{"formula": "gas-phase reaction TiCp(OiPr)3 → TiCpH(OiPr)2 + Me2CO", "xc": "ωB97M-V//PBE0-D3(BJ)", "remark": "not checked against measurements", "single-step barrier height in enthalpy at 298 K [kJ mol⁻¹]": 200.5, "one-step Gibbs energy of the transition state relative to the reactants at 298 K and 1 bar [kJ mol⁻¹]": 205, "one-step Gibbs energy of the transition state relative to the reactants at 500 K and 1 bar [kJ mol⁻¹]": 206, "one-step Gibbs energy of the transition state relative to the reactants at 700 K and 1 bar [kJ mol⁻¹]": 207}
{"formula": "homogeneous gas reaction in which PtF6 and AlCl3 swap ligands to yield PtClF5 and AlCl2F", "xc": "PBE0-D3(BJ)//ωB97X-D3(BJ)", "remark": "not checked against measurements; the saddle lies below the separated products; strong spin-orbit coupling is left out", "ΔH‡(298 K) relative to separated reactants on the triplet surface [kJ mol⁻¹]": -111.8}
{"formula": "SnCl4 + SiH2Cl2 → Sn(SiHCl2)Cl3 + HCl (silylation, gas phase)", "xc": "PBE0-D3(BJ)//ωB97X-D3(BJ)", "remark": "not checked against measurements", "ΔH‡(298 K) relative to separated reactants on the singlet surface [kJ mol⁻¹]": 187.5}
{"formula": "gas-phase reaction Si(CH3)2(N(CH3)2)2 + SiH3OH → Si(CH3)2(OSiH3)(N(CH3)2) + HN(CH3)2", "case": "second reactant: a molecular model of a lone silanol, in its smallest model; surface modeled: silica", "xc": "ωB97M-V//ωB97X-D3(BJ)", "remark": "not checked against measurements; part of the path wasn't followed, so the barrier may be higher", "ΔH‡(298 K) relative to separated reactants on the singlet surface [kJ mol⁻¹]": 41.5}
{"formula": "gas-phase reaction RuO4 + cyclo[NHSiH2NHSiH2] → RuO3(cyclo[NSiH2NHSiH2])(OH)", "case": "second reactant: a molecular model of a silazane ring of two Si; surface modeled: silicon nitride", "xc": "r2SCAN-D4//ωB97X-D3(BJ)", "remark": "not checked against measurements; a structure keeps a stray imaginary mode; spin-contaminated", "ΔH‡(298 K) relative to separated reactants on the singlet surface [kJ mol⁻¹]": 110.9}
{"formula": "gas-phase reaction Ru(C2H5)Cp(CO)2 + cyclo[OSiH2OSiH2] → Ru(OSiH2OSiH2CH2CH3)Cp(CO)2", "case": "second reactant: a molecular model of a siloxane ring of two Si; surface modeled: silica", "xc": "ωB97M-V//ωB97X-D3(BJ)", "remark": "not checked against measurements; part of the path wasn't followed, so the barrier may be higher", "ΔH‡(298 K) relative to separated reactants on the singlet surface [kJ mol⁻¹]": 173.7}
{"formula": "gas-phase reaction Ge(NiPr2)4 → Ge(NHiPr)(NiPr2)3 + propene", "xc": "PBE0-D3(BJ)", "remark": "not checked against measurements", "single-step barrier height in enthalpy at 298 K [kJ mol⁻¹]": 257.0, "entropy of activation at 298 K and 1 bar (one step) [J/(mol K)]": -12}
{"formula": "gas-phase reaction ZrBr4 + H2O → ZrBr3(OH) + HBr", "xc": "CCSD(T)//PBE0-D3(BJ)", "remark": "not checked against measurements; the barrier from the reactants' complex may be much higher", "one-step barrier height in enthalpy at 298 K with respect to the free reactants [kJ mol⁻¹]": 23.6}
{"formula": "the gas-phase reaction PH2(OMe) → PH + MeOH", "xc": "PBE0-D3(BJ)", "remark": "not checked against measurements; the products need a change of spin", "single-step barrier height in enthalpy at 298 K [kJ mol⁻¹]": 260.2, "entropy of activation at 298 K and 1 bar (one step) [J/(mol K)]": 7}
{"formula": "the gas-phase oxidative addition RhCl(PF3) + CH3CH2I → Rh(C2H5)ClI(PF3)", "xc": "PW6B95-D3(BJ)//ωB97X-D3(BJ)", "remark": "the same calculation in ωB97M-V missed its lab check on activation energies; backside and radical paths weren't searched", "ΔH‡(298 K) relative to separated reactants on the triplet surface [kJ mol⁻¹]": 5.1}
{"formula": "gas-phase reaction ZrCl4 + H2O → ZrCl3(OH) + HCl", "xc": "r2SCAN-D4//PBE0-D3(BJ)", "remark": "not checked against measurements; the saddle lies below the separated products; the barrier from the reactants' complex may be much higher", "one-step barrier height in enthalpy at 298 K with respect to the free reactants [kJ mol⁻¹]": 7.0}
{"formula": "gas-phase reaction Ti(CH3)Cl3 + HCl → TiCl4 + CH4", "xc": "r2SCAN-D4//ωB97X-D3(BJ)", "remark": "the same calculation in ωB97M-V missed its lab check on activation energies", "ΔH‡(298 K) relative to separated reactants on the singlet surface [kJ mol⁻¹]": 33.1}
{"formula": "homogeneous gas reaction in which GaF3 and SiH2Cl2 swap ligands to yield GaHF2 and SiHCl2F", "xc": "PW6B95-D3(BJ)//ωB97X-D3(BJ)", "remark": "not checked against measurements", "ΔH‡(298 K) relative to separated reactants on the singlet surface [kJ mol⁻¹]": 0.3}
{"formula": "gas-phase reaction WF6 + SiCl(OSiH3)3 → WClF5 + SiF(OSiH3)3", "case": "second reactant: a molecular model of a chloride; surface modeled: silica", "xc": "PW6B95-D3(BJ)//ωB97X-D3(BJ)", "remark": "not checked against measurements", "ΔH‡(298 K) relative to separated reactants on the singlet surface [kJ mol⁻¹]": 109.3}
{"formula": "gas-phase reaction ZrEt4 + H2O → ZrEt3(OH) + C2H6", "xc": "ωB97M(2)//PBE0-D3(BJ)", "remark": "not checked against measurements; the reactants first form a complex; the barrier from the reactants' complex may be much higher", "one-step barrier height in enthalpy at 298 K with respect to the free reactants [kJ mol⁻¹]": -25.2}
{"formula": "gas-phase ligand exchange Rh(acac)(cod) + Si2H6 → RhH(cod) + CH3C(O)CHC(CH3)OSiH2SiH3", "case": "acac: acetylacetonate, cod: 1,5-cyclooctadiene", "xc": "ωB97M-V//ωB97X-D3(BJ)", "remark": "not checked against measurements; the saddle lies below the separated products", "ΔH‡(298 K) relative to separated reactants on the singlet surface [kJ mol⁻¹]": 77.3}
{"formula": "gas-phase reaction Sb(iBu)3 → SbH(iBu)2 + Me2C=CH2", "xc": "PBE0-D3(BJ)", "remark": "not checked against measurements", "single-step barrier height in enthalpy at 298 K [kJ mol⁻¹]": 242.5, "entropy of activation at 298 K and 1 bar (one step) [J/(mol K)]": 9}
{"formula": "gas-phase reaction Y(vinyl)3 → YH(vinyl)2 + C2H2", "xc": "r2SCAN-D4//PBE0-D3(BJ)", "remark": "not checked against measurements; the saddle lies below the separated products", "single-step barrier height in enthalpy at 298 K [kJ mol⁻¹]": 149.9}
{"formula": "gas-phase reaction TaF5 + HCl → TaClF4 + HF", "xc": "PW6B95-D3(BJ)//ωB97X-D3(BJ)", "remark": "the same calculation in ωB97M-V missed its lab check on activation energies; the saddle lies below the separated products", "ΔH‡(298 K) relative to separated reactants on the singlet surface [kJ mol⁻¹]": 19.3}
{"formula": "gas-phase reaction SnEt4 + NH3 → SnEt3(NH2) + C2H6", "xc": "r2SCAN-D4//PBE0-D3(BJ)", "remark": "not checked against measurements; the barrier from the reactants' complex may be much higher", "one-step barrier height in enthalpy at 298 K with respect to the free reactants [kJ mol⁻¹]": 150.0}
{"formula": "gas-phase reaction BMe2(NHEt) → BMe2(NH2) + C2H4", "xc": "ωB97M-V//PBE0-D3(BJ)", "remark": "not checked against measurements", "single-step barrier height in enthalpy at 298 K [kJ mol⁻¹]": 349.8, "one-step Gibbs energy of the transition state relative to the reactants at 298 K and 1 bar [kJ mol⁻¹]": 350, "one-step Gibbs energy of the transition state relative to the reactants at 500 K and 1 bar [kJ mol⁻¹]": 350, "one-step Gibbs energy of the transition state relative to the reactants at 700 K and 1 bar [kJ mol⁻¹]": 349}
{"formula": "gas-phase reaction cyclo[CH2CHCHCH2CHCHCHCH] → cyclo[CHCHCHCHCHCHCHCH] + H2", "xc": "RPBE//PBE0-D3(BJ)", "remark": "the same calculation in ωB97M-V missed its lab check on main-group barriers", "activation enthalpy of an individual reaction step at 298 K [kJ mol⁻¹]": 248.6}
{"formula": "gas-phase reaction SiH3(NMe2) + H2O → SiH2(NMe2)(OH) + H2", "xc": "ωB97M(2)//PBE0-D3(BJ)", "remark": "not checked against measurements; the barrier from the reactants' complex may be much higher", "one-step barrier height in enthalpy at 298 K with respect to the free reactants [kJ mol⁻¹]": 131.4}
{"formula": "the gas-phase reaction RuHF4 → RuF3 + HF", "xc": "r2SCAN-D4//PBE0-D3(BJ)", "remark": "not checked against measurements; a lower saddle may have been missed", "single-step barrier height in enthalpy at 298 K [kJ mol⁻¹]": 74.3}
{"formula": "gas-phase reaction WOCl4 + HI → WOCl3I + HCl", "xc": "r2SCAN-D4//ωB97X-D3(BJ)", "remark": "the same calculation in ωB97M-V missed its lab check on activation energies", "ΔH‡(298 K) relative to separated reactants on the singlet surface [kJ mol⁻¹]": 36.9}
{"formula": "abstraction SiCl4(g) + H(g) → SiCl3(g) + HCl(g)", "xc": "r2SCAN-D4//ωB97X-D3(BJ)", "remark": "the same calculation in ωB97M-V missed its lab check on activation energies", "ΔH‡(298 K) relative to separated reactants on the doublet surface [kJ mol⁻¹]": 47.8}
{"formula": "the gas-phase protolysis AlCl3 + HCOOH → Al(HCOO)Cl2 + HCl", "xc": "PW6B95-D3(BJ)//ωB97X-D3(BJ)", "remark": "the same calculation in ωB97M-V missed its lab check on activation energies", "ΔH‡(298 K) relative to separated reactants on the singlet surface [kJ mol⁻¹]": -29.9}
{"formula": "the gas-phase ligand exchange Ga(CH3)3 + SiH2I2 → Ga(CH3)2I + SiH2ICH3", "xc": "PW6B95-D3(BJ)//ωB97X-D3(BJ)", "remark": "not checked against measurements", "ΔH‡(298 K) relative to separated reactants on the singlet surface [kJ mol⁻¹]": 78.4}
{"formula": "gas-phase reaction AsH2(OEt) → AsH2(OH) + C2H4", "xc": "ωB97M-V//PBE0-D3(BJ)", "remark": "not checked against measurements", "single-step barrier height in enthalpy at 298 K [kJ mol⁻¹]": 263.8, "one-step Gibbs energy of the transition state relative to the reactants at 298 K and 1 bar [kJ mol⁻¹]": 259, "one-step Gibbs energy of the transition state relative to the reactants at 500 K and 1 bar [kJ mol⁻¹]": 256, "one-step Gibbs energy of the transition state relative to the reactants at 700 K and 1 bar [kJ mol⁻¹]": 253}
{"formula": "the gas-phase ligand exchange B(CH3)3 + AlCl3 → BCl(CH3)2 + Al(CH3)Cl2", "xc": "r2SCAN-D4//ωB97X-D3(BJ)", "remark": "not checked against measurements; the saddle lies below the separated products", "ΔH‡(298 K) relative to separated reactants on the singlet surface [kJ mol⁻¹]": 15.4}
{"formula": "oxygen atom transfer between MoOCl3 and CO to give MoCl3 and CO2 in the gas phase", "xc": "ωB97M-V//ωB97X-D3(BJ)", "remark": "this method missed its lab check on activation energies", "ΔH‡(298 K) from separated reactants on the quartet surface [kJ mol⁻¹]": 246.8}
{"formula": "homogeneous gas reaction in which SnCl4 and Al(CH3)3 swap ligands to yield Sn(CH3)Cl3 and Al(CH3)2Cl", "xc": "PBE0-D3(BJ)//ωB97X-D3(BJ)", "remark": "not checked against measurements", "ΔH‡(298 K) relative to separated reactants on the singlet surface [kJ mol⁻¹]": -11.3}